Relaxed structures from a DFT study of W on Si's site at the C core of the 90° Shockley partial in SiC (F-43m)

They can include metastable forms and reference structures, such as a clean host or a free molecule. Learned potentials proposed many of the starting structures, and made any amorphous part.

The defect in the dipole's cell (C288Si287W, net moment 2 μB), relaxed in r2SCAN:
576
Lattice="15.0888 -15.1411 0.0158 16.9147 15.1411 -0.0209 0 0 12.3218" pbc="T T T"
C 15.71 -12.927 0.014
Si 17.459 -12.285 0.014
C 12.053 -10.413 0.015
C 17.395 -10.398 0.009
Si 13.836 -9.778 0.013
C 8.441 -7.872 0.017
C 13.823 -7.882 0.009
Si 15.608 -7.255 0.007
Si 10.241 -7.236 0.006
C 15.644 -5.364 0.005
C 20.922 -5.388 0.003
Si 22.692 -4.796 0.017
Si 6.601 -4.692 0.013
Si 17.431 -4.735 0.002
C 22.734 -2.916 0.015
C 6.526 -2.801 0.008
C 12.195 -2.822 0.001
Si 2.879 -2.196 0.013
Si 14.033 -2.197 0.002
C 2.624 -0.309 0.032
C 14.294 -0.314 0.003
Si 0.821 0.321 0.004
Si 6.053 0.361 0.018
C 16.278 2.211 -0.003
C 27.266 2.165 0.009
Si 18.079 2.841 -0.007
Si 29.045 2.832 0.001
Si 12.824 2.898 -0.001
C 18.154 4.732 0
C 23.548 4.684 0.028
C 12.868 4.764 0.004
Si 25.348 5.343 0.004
Si 14.63 5.376 0.001
Si 19.95 5.354 0.005
C 9.34 7.239 -0.005
C 14.637 7.254 0.004
C 19.967 7.253 0.003
Si 11.104 7.849 0.016
Si 16.403 7.884 -0.002
Si 21.756 7.889 0.008
C 11.081 9.712 0.041
C 16.367 9.769 -0.006
C 21.732 9.79 -0.002
Si 12.829 10.349 -0.001
Si 18.131 10.406 -0.007
C 18.036 12.295 -0.014
Si 14.472 12.902 -0.013
Si 24.493 -2.342 0.146
Si 10.915 0.501 0.138
Si 23.541 2.757 0.06
C 24.987 -0.527 0.531
C 26.459 -0.534 1.171
Si 8.815 0.506 1.167
C 9.411 -2.73 1.45
C 20.031 -10.368 1.531
Si 16.506 -9.772 1.549
C 11.13 -7.88 1.549
C 16.491 -7.885 1.546
C 21.775 -7.885 1.536
Si 18.261 -7.252 1.544
Si 23.545 -7.298 1.547
C 18.291 -5.37 1.543
C 7.55 -5.293 1.549
C 12.967 -5.349 1.548
Si 20.065 -4.756 1.543
Si 9.368 -4.657 1.51
Si 14.772 -4.728 1.546
C 20.146 -2.872 1.537
C 14.879 -2.836 1.547
Si 21.919 -2.277 1.549
Si 26.945 -2.345 1.526
Si 16.696 -2.204 1.538
Si 11.339 -2.15 1.527
C 22.16 -0.385 1.487
C 16.936 -0.318 1.525
Si 18.76 0.31 1.496
Si 30.197 0.307 1.52
C 3.261 2.228 1.536
C 13.648 2.22 1.54
C 18.96 2.198 1.526
C 8.449 2.319 1.466
Si 15.425 2.849 1.539
Si 20.794 2.804 1.532
Si 4.983 2.903 1.518
Si 10.2 2.947 1.524
C 15.496 4.736 1.541
C 20.847 4.709 1.542
C 26.237 4.688 1.536
C 10.22 4.795 1.537
Si 6.697 5.4 1.507
Si 11.99 5.38 1.543
Si 17.276 5.367 1.54
C 17.292 7.257 1.54
Si 13.748 7.872 1.545
Si 19.072 7.89 1.541
C 13.715 9.75 1.545
C 19.043 9.786 1.537
Si 15.469 10.387 1.534
Si 20.823 10.431 1.537
C 15.382 12.267 1.52
Si 17.118 12.927 1.523
C 16.909 14.818 1.513
C 13.049 -12.937 1.556
Si 14.814 -12.296 1.556
C 14.739 -10.406 1.552
Si 11.131 -9.797 1.557
Si 12.931 -7.25 1.55
Si 7.545 -7.225 1.561
C 23.538 -5.451 1.554
Si 25.286 -4.843 1.617
C 3.827 -2.813 1.558
Si 5.612 -2.143 1.57
C 5.339 -0.256 1.615
C 11.757 -0.298 1.589
Si 3.484 0.343 1.566
Si 13.5 0.329 1.558
Si 26.258 2.751 1.556
Si 22.654 5.33 1.568
C 11.989 7.243 1.554
C 22.668 7.254 1.55
C 25.247 -3.002 1.698
C 24.38 2.105 1.651
Si 23.91 0.227 1.845
C 9.093 -0.275 2.894
W 27.391 0.239 2.855
Si 8.602 -2.102 3.022
C 29.405 -0.383 3.042
Si 21.337 0.268 3.017
Si 7.579 2.947 3.015
C 7.581 4.801 3.042
C 15.715 -12.928 3.094
Si 17.465 -12.287 3.096
C 12.057 -10.406 3.095
C 17.396 -10.403 3.089
Si 13.837 -9.775 3.091
Si 19.15 -9.761 3.082
C 8.441 -7.875 3.099
C 13.826 -7.881 3.088
C 19.132 -7.889 3.082
Si 15.61 -7.254 3.086
Si 20.895 -7.275 3.079
Si 10.237 -7.225 3.087
C 15.647 -5.364 3.085
C 20.904 -5.417 3.083
C 10.257 -5.298 3.073
Si 22.669 -4.847 3.088
Si 12.082 -4.701 3.088
Si 17.432 -4.735 3.082
Si 6.653 -4.634 3.095
C 22.677 -3.02 3.085
C 27.853 -2.879 3.094
C 12.165 -2.803 3.096
C 17.534 -2.848 3.079
C 6.647 -2.667 3.094
Si 2.871 -2.198 3.092
Si 14.024 -2.19 3.09
Si 19.324 -2.224 3.075
C 2.629 -0.308 3.091
C 14.296 -0.307 3.111
C 19.544 -0.336 3.055
Si 0.829 0.32 3.076
Si 10.865 0.347 3.091
Si 16.103 0.323 3.084
C 11.015 2.238 3.059
C 16.285 2.211 3.076
C 21.657 2.156 3.095
C 27.216 2.281 3.097
C 5.823 2.352 3.07
Si 18.086 2.84 3.072
Si 29.03 2.831 3.074
Si 12.79 2.855 3.075
C 12.847 4.735 3.082
C 18.16 4.734 3.077
C 23.546 4.682 3.129
Si 25.35 5.339 3.091
Si 9.343 5.399 3.072
Si 14.619 5.362 3.08
Si 19.957 5.358 3.082
C 14.63 7.244 3.083
C 9.339 7.253 3.08
C 19.978 7.264 3.08
Si 11.109 7.848 3.099
Si 16.398 7.879 3.08
Si 21.772 7.906 3.086
C 11.092 9.703 3.123
C 16.363 9.765 3.077
C 21.764 9.83 3.077
Si 12.828 10.364 3.088
Si 18.127 10.405 3.075
C 18.03 12.293 3.068
Si 14.504 12.893 3.065
Si 6.016 0.501 3.217
Si 23.532 2.757 3.185
Si 24.359 -2.348 3.26
C 23.851 -0.511 3.726
Si 8.108 0.511 4.251
C 22.305 -0.502 4.399
C 8.439 2.321 4.55
C 13.04 -12.939 4.632
Si 14.81 -12.3 4.633
C 14.736 -10.408 4.632
C 20.03 -10.364 4.631
Si 11.149 -9.771 4.635
Si 16.505 -9.774 4.629
C 11.141 -7.865 4.627
C 16.49 -7.887 4.627
C 21.779 -7.881 4.62
Si 18.259 -7.255 4.623
Si 23.548 -7.284 4.635
Si 7.543 -7.225 4.64
Si 12.936 -7.244 4.627
C 18.288 -5.376 4.623
C 23.545 -5.429 4.641
C 7.55 -5.296 4.635
C 12.973 -5.349 4.623
Si 20.061 -4.767 4.621
Si 9.365 -4.659 4.625
Si 14.776 -4.728 4.624
C 20.136 -2.893 4.618
C 3.81 -2.832 4.627
C 14.885 -2.84 4.623
C 9.403 -2.732 4.621
Si 21.908 -2.329 4.607
Si 26.967 -2.283 4.647
Si 16.697 -2.204 4.619
Si 5.577 -2.144 4.631
C 26.732 -0.398 4.62
C 16.937 -0.319 4.619
Si 13.436 0.34 4.646
Si 18.739 0.315 4.6
Si 30.187 0.306 4.595
C 3.255 2.228 4.625
C 13.636 2.222 4.619
C 18.947 2.204 4.615
Si 15.423 2.846 4.615
Si 20.773 2.821 4.619
Si 4.979 2.909 4.622
Si 10.195 2.901 4.598
C 15.493 4.734 4.619
C 20.839 4.721 4.627
C 26.27 4.742 4.639
C 10.216 4.767 4.607
Si 22.647 5.343 4.65
Si 6.699 5.4 4.593
Si 11.984 5.37 4.624
Si 17.275 5.363 4.618
C 11.988 7.236 4.635
C 17.291 7.253 4.62
C 22.665 7.261 4.631
Si 13.748 7.867 4.624
Si 19.071 7.885 4.621
C 13.717 9.744 4.623
C 19.039 9.779 4.615
Si 15.47 10.387 4.621
Si 20.817 10.422 4.616
C 15.383 12.268 4.616
Si 17.12 12.927 4.611
C 16.916 14.821 4.603
Si 25.302 -4.827 4.68
C 25.281 -2.975 4.734
Si 11.296 -2.152 4.651
C 5.166 -0.282 4.684
C 11.575 -0.268 4.694
Si 3.422 0.334 4.651
C 24.552 2.151 4.748
Si 26.327 2.847 4.661
Si 24.975 0.274 4.969
C 7.827 -0.283 5.962
Si 21.508 0.261 6.043
Si 19.335 -2.221 6.149
Si 8.321 -2.136 6.095
C 19.63 -0.338 6.098
C 29.371 -0.34 6.141
Si 27.579 0.278 6.114
C 21.686 2.16 6.137
C 5.875 2.256 6.146
Si 7.589 2.934 6.103
C 7.579 4.79 6.128
Si 9.345 5.386 6.146
Si 14.478 12.904 6.15
C 15.712 -12.927 6.177
Si 17.46 -12.284 6.176
C 12.055 -10.41 6.176
C 17.396 -10.397 6.171
Si 13.838 -9.776 6.173
Si 19.149 -9.743 6.164
C 8.44 -7.868 6.184
C 13.824 -7.881 6.169
C 19.138 -7.87 6.163
Si 15.609 -7.253 6.168
Si 20.907 -7.255 6.16
Si 10.241 -7.234 6.168
C 15.645 -5.363 6.166
C 20.928 -5.382 6.164
C 10.272 -5.323 6.153
Si 22.701 -4.788 6.18
Si 6.601 -4.691 6.175
Si 12.091 -4.712 6.163
Si 17.432 -4.734 6.163
C 22.754 -2.902 6.18
C 27.853 -2.924 6.174
C 6.526 -2.801 6.169
C 12.195 -2.821 6.162
C 17.538 -2.845 6.16
Si 2.88 -2.196 6.177
Si 14.033 -2.196 6.163
C 2.626 -0.309 6.201
C 14.293 -0.313 6.163
Si 0.825 0.321 6.177
Si 16.091 0.323 6.15
Si 6.053 0.362 6.18
C 16.277 2.211 6.157
C 27.266 2.17 6.179
C 11.072 2.346 6.153
Si 18.079 2.842 6.154
Si 23.538 2.764 6.23
Si 29.045 2.835 6.161
Si 12.824 2.898 6.159
C 18.154 4.733 6.161
C 23.546 4.69 6.193
C 12.868 4.764 6.164
Si 25.346 5.349 6.175
Si 14.63 5.377 6.161
Si 19.95 5.355 6.165
C 9.341 7.241 6.155
C 14.637 7.255 6.164
C 19.967 7.253 6.164
Si 11.105 7.85 6.177
Si 16.403 7.884 6.162
Si 21.756 7.89 6.169
C 11.083 9.713 6.204
C 16.368 9.768 6.161
C 21.732 9.791 6.159
Si 12.831 10.35 6.167
Si 18.131 10.406 6.157
C 18.037 12.295 6.153
Si 24.523 -2.324 6.327
Si 10.915 0.501 6.299
C 25.051 -0.501 6.776
Si 8.815 0.506 7.327
C 26.585 -0.493 7.488
C 9.411 -2.729 7.611
C 22.162 -0.381 7.641
C 8.449 2.319 7.627
C 13.054 -12.934 7.715
Si 14.816 -12.295 7.716
C 14.739 -10.405 7.713
C 20.032 -10.367 7.692
Si 11.131 -9.8 7.717
Si 16.507 -9.771 7.71
C 11.13 -7.883 7.711
C 16.491 -7.884 7.707
C 21.776 -7.883 7.697
Si 12.93 -7.252 7.71
Si 18.262 -7.251 7.705
Si 23.547 -7.295 7.708
Si 7.543 -7.222 7.724
C 12.966 -5.351 7.709
C 18.292 -5.37 7.703
C 23.543 -5.448 7.716
C 7.55 -5.291 7.712
Si 20.066 -4.755 7.704
Si 9.368 -4.657 7.671
Si 14.772 -4.729 7.707
C 20.147 -2.87 7.697
C 3.828 -2.813 7.721
C 14.878 -2.836 7.708
Si 21.921 -2.273 7.708
Si 26.967 -2.33 7.716
Si 16.695 -2.204 7.698
Si 5.613 -2.143 7.732
Si 11.339 -2.15 7.688
C 16.934 -0.318 7.685
Si 3.487 0.344 7.731
Si 13.5 0.329 7.719
Si 18.758 0.311 7.656
Si 30.182 0.312 7.684
C 3.263 2.229 7.698
C 13.648 2.22 7.701
C 18.959 2.199 7.687
Si 26.266 2.736 7.72
Si 15.425 2.849 7.7
Si 20.792 2.805 7.693
Si 4.984 2.904 7.679
Si 10.201 2.946 7.685
C 15.496 4.736 7.701
C 20.845 4.71 7.704
C 26.241 4.675 7.705
C 10.22 4.795 7.698
Si 22.651 5.333 7.73
Si 6.698 5.401 7.668
Si 11.99 5.38 7.704
Si 17.276 5.366 7.701
C 11.99 7.242 7.715
C 17.292 7.256 7.702
C 22.666 7.256 7.712
Si 13.75 7.87 7.707
Si 19.073 7.89 7.703
C 13.717 9.745 7.709
C 19.044 9.785 7.7
Si 15.466 10.392 7.699
Si 20.823 10.431 7.699
C 15.375 12.278 7.69
Si 17.114 12.928 7.69
C 16.894 14.82 7.687
Si 25.293 -4.841 7.781
C 5.341 -0.256 7.778
C 11.757 -0.298 7.75
C 24.379 2.111 7.817
C 25.265 -2.998 7.868
Si 23.907 0.234 8.025
C 9.093 -0.275 9.054
Si 27.399 0.268 9.117
C 17.395 -10.403 9.25
Si 19.15 -9.761 9.243
C 13.823 -7.886 9.249
C 19.131 -7.889 9.243
Si 15.607 -7.256 9.247
Si 20.895 -7.276 9.24
Si 10.236 -7.228 9.248
C 15.645 -5.366 9.245
C 20.902 -5.419 9.243
C 10.257 -5.3 9.234
Si 22.668 -4.849 9.248
Si 12.081 -4.702 9.249
Si 17.43 -4.736 9.243
C 22.673 -3.023 9.243
C 17.533 -2.849 9.239
Si 19.322 -2.225 9.234
Si 8.602 -2.102 9.184
C 19.542 -0.336 9.214
C 29.279 -0.336 9.18
Si 0.826 0.322 9.238
Si 16.103 0.323 9.245
Si 21.335 0.267 9.174
C 11.016 2.237 9.22
C 16.285 2.211 9.238
C 27.242 2.167 9.23
C 5.824 2.352 9.231
Si 18.086 2.839 9.233
Si 29.033 2.821 9.227
Si 7.579 2.947 9.176
Si 12.79 2.854 9.236
C 12.847 4.734 9.243
C 18.159 4.733 9.239
C 7.581 4.801 9.203
Si 9.343 5.398 9.233
Si 14.619 5.361 9.241
Si 19.956 5.358 9.243
C 14.631 7.241 9.244
C 9.339 7.251 9.241
C 19.978 7.263 9.242
Si 16.398 7.88 9.242
Si 21.771 7.907 9.248
C 16.363 9.767 9.239
C 21.764 9.83 9.239
Si 18.127 10.405 9.237
C 18.029 12.294 9.23
Si 14.467 12.915 9.22
C 15.716 -12.927 9.255
Si 17.466 -12.286 9.257
C 12.05 -10.42 9.254
Si 13.834 -9.781 9.252
C 8.441 -7.878 9.26
Si 6.653 -4.633 9.257
C 27.849 -2.906 9.261
C 12.165 -2.804 9.257
C 6.648 -2.666 9.255
Si 2.87 -2.198 9.253
Si 14.024 -2.191 9.251
C 2.627 -0.307 9.253
C 14.296 -0.308 9.272
Si 10.865 0.347 9.252
C 21.655 2.156 9.255
Si 23.528 2.762 9.344
C 23.543 4.686 9.29
Si 25.35 5.334 9.251
Si 11.108 7.844 9.26
C 11.092 9.696 9.285
Si 12.828 10.355 9.252
Si 24.353 -2.35 9.415
Si 6.018 0.502 9.378
C 23.832 -0.516 9.862
Si 8.109 0.511 10.413
C 22.299 -0.507 10.557
C 26.718 -0.381 10.683
Si 30.153 0.308 10.741
C 8.44 2.321 10.711
C 13.038 -12.939 10.79
Si 14.809 -12.301 10.793
C 14.734 -10.41 10.793
C 20.03 -10.364 10.792
Si 11.148 -9.779 10.795
Si 16.503 -9.775 10.79
C 11.139 -7.871 10.787
C 16.487 -7.888 10.788
C 21.777 -7.882 10.78
Si 18.258 -7.257 10.783
Si 23.546 -7.287 10.796
Si 7.542 -7.226 10.799
Si 12.935 -7.247 10.788
C 12.972 -5.351 10.784
C 18.285 -5.378 10.783
C 23.542 -5.433 10.801
C 7.549 -5.296 10.795
Si 20.057 -4.77 10.781
Si 25.299 -4.831 10.837
Si 9.365 -4.66 10.786
Si 14.775 -4.73 10.785
C 20.13 -2.896 10.777
C 3.811 -2.832 10.787
C 14.885 -2.841 10.784
C 9.404 -2.732 10.781
Si 21.899 -2.335 10.764
Si 26.955 -2.274 10.785
Si 11.296 -2.152 10.812
Si 16.697 -2.205 10.78
Si 5.578 -2.144 10.791
C 5.167 -0.282 10.844
C 16.938 -0.32 10.78
Si 3.424 0.335 10.809
Si 13.436 0.34 10.808
Si 18.739 0.313 10.761
C 3.255 2.229 10.786
C 13.636 2.221 10.781
C 18.947 2.203 10.776
Si 15.423 2.846 10.777
Si 20.773 2.819 10.78
Si 26.335 2.811 10.8
Si 4.979 2.909 10.783
Si 10.195 2.901 10.759
C 15.493 4.733 10.781
C 20.839 4.72 10.788
C 26.276 4.716 10.786
C 10.216 4.766 10.768
Si 22.645 5.343 10.81
Si 6.699 5.399 10.754
Si 11.984 5.369 10.785
Si 17.275 5.363 10.779
C 11.988 7.234 10.796
C 17.291 7.252 10.78
C 22.664 7.261 10.793
Si 13.749 7.864 10.785
Si 19.071 7.885 10.782
C 13.718 9.737 10.785
C 19.04 9.778 10.776
Si 15.465 10.393 10.777
Si 20.817 10.422 10.777
C 15.371 12.284 10.766
Si 17.113 12.93 10.766
C 16.89 14.823 10.751
C 25.273 -2.979 10.889
C 11.576 -0.268 10.855
C 24.552 2.142 10.895
Si 24.963 0.254 11.078
C 7.827 -0.283 12.122
Si 21.509 0.257 12.205
Si 27.555 0.269 12.203
Si 19.147 -9.745 12.324
C 19.135 -7.872 12.324
Si 20.904 -7.259 12.321
C 10.272 -5.324 12.313
Si 12.091 -4.713 12.324
C 27.848 -2.924 12.318
C 17.537 -2.846 12.321
Si 19.334 -2.223 12.311
Si 8.321 -2.136 12.255
C 19.631 -0.34 12.26
C 29.353 -0.343 12.299
Si 16.092 0.322 12.312
C 21.688 2.156 12.296
C 5.875 2.256 12.307
C 11.072 2.346 12.314
Si 7.588 2.934 12.263
C 7.579 4.789 12.288
Si 9.344 5.385 12.307
